Compound, Symmetry, Case, Theory, Remark, Result
Au2 O7 Se2, "Pba2, #32", holes, r²SCAN + spin-orbit coupling, "The undoped crystal's own electrons and holes change the coefficient by 10 μV/K or more up to 10¹⁸ per cm³ at 900 K, and the second set's often at heavier doping and lower temperature too. Those values hang on the gap, and on giving electrons and holes the same relaxation time. r2SCAN usually makes a gap too narrow. HSE06 gives these bands a gap of 3.03 eV; The holes are so heavy that they may hop rather than move in bands, which the calculation assumes", 300 K Seebeck coefficient when doped to 1e+18 carriers per cubic centimeter 804 uV/K; 300 K Seebeck coefficient when doped to 1e+19 carriers per cubic centimeter 605 uV/K; 300 K Seebeck coefficient when doped to 1e+20 carriers per cubic centimeter 406 uV/K; 300 K Seebeck coefficient when doped to 1e+21 carriers per cubic centimeter 206 uV/K
Cu1 O3 Y1, "Pbcm, #57", holes, r²SCAN + spin-orbit coupling, "The undoped crystal's own electrons and holes change the coefficient by 10 μV/K or more up to 10¹⁸ per cm³ at 900 K, and the second set's often at heavier doping and lower temperature too. Those values hang on the gap, and on giving electrons and holes the same relaxation time. r2SCAN usually makes a gap too narrow. HSE06 gives these bands a gap of 2.53 eV", 300 K Seebeck coefficient when doped to 1e+18 carriers per cubic centimeter 616 uV/K; 300 K Seebeck coefficient when doped to 1e+19 carriers per cubic centimeter 419 uV/K; 300 K Seebeck coefficient when doped to 1e+20 carriers per cubic centimeter 233 uV/K; 300 K Seebeck coefficient when doped to 1e+21 carriers per cubic centimeter 96 uV/K
löllingite (FeAs2), -, holes, r²SCAN + spin-orbit coupling, "The undoped crystal's own electrons and holes change the coefficient by 10 μV/K or more up to 10¹⁹ per cm³ at 600 K and up to 10²⁰ at 900 K, and the second set's often at heavier doping and lower temperature too. Those values, of which some even have their sign reversed, hang on the gap, and on giving electrons and holes the same relaxation time. r2SCAN usually makes a gap too narrow. HSE06 gives these bands a gap of 1.29 eV", 300 K Seebeck coefficient when doped to 1e+18 carriers per cubic centimeter 737 uV/K; 300 K Seebeck coefficient when doped to 1e+19 carriers per cubic centimeter 540 uV/K; 300 K Seebeck coefficient when doped to 1e+20 carriers per cubic centimeter 344 uV/K; 300 K Seebeck coefficient when doped to 1e+21 carriers per cubic centimeter 163 uV/K
I4 In1 Li1 O12, "P-1, #2", electrons, r²SCAN + spin-orbit coupling, -, 300 K Seebeck coefficient when doped to 1e+18 carriers per cubic centimeter -574 uV/K; 300 K Seebeck coefficient when doped to 1e+19 carriers per cubic centimeter -376 uV/K; 300 K Seebeck coefficient when doped to 1e+20 carriers per cubic centimeter -188 uV/K; 300 K Seebeck coefficient when doped to 1e+21 carriers per cubic centimeter -50 uV/K
O6 Pb2 Sb1 Tm1, "R-3, #148", electrons, HSE, -, 300 K Seebeck coefficient when doped to 1e+18 carriers per cubic centimeter -478 uV/K; 300 K Seebeck coefficient when doped to 1e+19 carriers per cubic centimeter -283 uV/K; 300 K Seebeck coefficient when doped to 1e+20 carriers per cubic centimeter -112 uV/K; 300 K Seebeck coefficient when doped to 1e+21 carriers per cubic centimeter -29 uV/K
ordered Mg0.25Cd0.75S, "P-43m, #215", electrons, HSE06 + spin-orbit coupling, -, 300 K Seebeck coefficient when doped to 1e+18 carriers per cubic centimeter -292 uV/K; 300 K Seebeck coefficient when doped to 1e+19 carriers per cubic centimeter -120 uV/K; 300 K Seebeck coefficient when doped to 1e+20 carriers per cubic centimeter -32 uV/K
terlinguaite (Hg2OCl), -, holes, HSE06 + spin-orbit coupling, -, 300 K Seebeck coefficient when doped to 1e+18 carriers per cubic centimeter 588 uV/K; 300 K Seebeck coefficient when doped to 1e+19 carriers per cubic centimeter 391 uV/K; 300 K Seebeck coefficient when doped to 1e+20 carriers per cubic centimeter 208 uV/K; 300 K Seebeck coefficient when doped to 1e+21 carriers per cubic centimeter 75 uV/K
Ba1 O6 P2, "P212121, #19", electrons, HSE06 + spin-orbit coupling, -, 300 K Seebeck coefficient when doped to 1e+18 carriers per cubic centimeter -399 uV/K; 300 K Seebeck coefficient when doped to 1e+19 carriers per cubic centimeter -209 uV/K; 300 K Seebeck coefficient when doped to 1e+20 carriers per cubic centimeter -67 uV/K